Calculated properties

Calculations on ordered Hf0.5Ti0.5Ga in P4/mmm, No. 123 with phonons alone in PBEsol, at 300 K yield an electron mean free path at 300 K of 5.4 nm.
Calculations on Li4Ni5Al9 in P-3m1 with phonons alone in PBEsol, at 300 K yield an electron mean free path at 300 K of 17.4 nm.
Calculations on OsZr2N2 in I4/mmm, No. 139 with phonons alone in PBEsol, at 300 K yield an electron mean free path at 300 K of 4.5 nm.
Calculations on Lu2PS in R-3m, No. 166 with phonons alone in PBEsol, at 300 K yield an electron mean free path at 300 K of 11.1 nm.
With phonons alone in r²SCAN, at 300 K, we obtain for OsSi in Pm-3m an electron mean free path at 300 K of 38.5 nm.
With phonons alone in PBEsol, at 300 K, we obtain for BiHf2P in P6_3/mmc, No. 194 an electron mean free path at 300 K of 17.3 nm.
Calculations on Be2ZnP2 in P-3m1 with phonons alone in PBEsol, at 300 K yield an electron mean free path at 300 K of 11.3 nm.
With phonons alone in PBEsol, at 300 K, we obtain for full-Heusler InNi2Sc an electron mean free path at 300 K of 7.0 nm.